Computed values

We ran r2SCAN on MgGa2Te4 (space group I-4) and found that its formation energy is -0.6 eV per atom.

When Ce4BiO4I (space group #123) is calculated with r²SCAN+rVV10, the formation energy is -3.0 eV per atom.

When Nb7N12 (space group #174) is calculated with r2SCAN, the formation energy is -0.9 eV per atom.

We ran r2SCAN on Fe2OCl4 (space group P-1) and found that its formation energy is -1.2 eV per atom.